{"compound": "Al2CdPoTe3", "space_group": "Cm", "method": "r2SCAN with spin-orbit coupling", "Rashba coefficient of the conduction edge in r2SCAN [eV Å]": 0.98, "share of the conduction edge's spins on one axis in r2SCAN [%]": 90, "overall share of the conduction edge's spins on one axis in r2SCAN [%]": 90, "valley splitting of the valence edge in r2SCAN [meV]": 0.000}
{"compound": "crystal of SnS grown at anion share 0.5 and a temperature of 430 °C, with thallium doping of 10^19 per cm³", "method": "HSE (33% exact exchange) defect energies in mass action", "log10 of the holes per cm³": 19.01, "log10 of the compensating charge per cm³": 15.4}
{"compound": "GeOF2", "space_group": "Cmcm", "system": "(010)-oriented surface", "method": "r2SCAN+rVV10", "surface energy [J/m²]": 0.21}
{"compound": "PdY2La", "space_group": "Pnma", "method": "r2SCAN", "volume [Å³ per atom]": 29.9}
{"compound": "antiperovskite La3InN", "space_group": "Pm-3m", "method": "PBE", "density [g/cm³]": 6.66, "cohesive energy [eV/atom]": 4.93, "states at Fermi level [per eV per atom]": 0.52, "lab value": "density 6.821 g/cm³ (cubic, calculated from X-ray lattice parameter)"}
{"compound": "ZnTe with 10% CdTe, doped with 10^17.05 cm⁻³ P, grown at 750 °C with anion share 0.4 and 10^0 bar of hydrogen, annealed at 400 °C", "method": "Our DFT code (r2SCAN)", "remark": "an upper limit", "log10 of the compensating charge per cm³": 12}
{"compound": "Ga2Ni2Si", "space_group": "I4/mmm", "method": "r2SCAN", "density [g/cm³]": 7.37, "energy above competing phases [meV/atom]": 222, "cohesive energy [eV/atom]": 4.13, "states at Fermi level [per eV per atom]": 0.52}
{"compound": "PtNa2O2", "space_group": "Immm", "method": "G0W0@r2SCAN", "least direct gap by G0W0 from r2SCAN [eV]": 3.82, "excess of the least direct gap over the band gap by G0W0 from r2SCAN [eV]": 0.20}
{"compound": "fourfold-coordinated vacancy adjacent to one La dopant in polar HfO2 at Δμ(O) = −2 eV", "method": "Our DFT code (r2SCAN, Freysoldt)", "remark": "Fermi level 2 eV below the conduction edge", "formation energy [eV]": 3.90}
{"compound": "+2%-strained surface terminated by HS–Si–Si(CH2)–CH3 dimers", "method": "VASP (PBE, half hole)", "Si 2p shift of the right atom [eV]": 0.03}
{"compound": "DyLiO2", "space_group": "Pnma", "method": "r2SCAN", "remark": "4f moments left out", "net magnetic moment [μB per atom]": 0.00}
{"compound": "Zn3S2Cl2", "space_group": "C2", "method": "r2SCAN", "volume [Å³ per atom]": 22.0}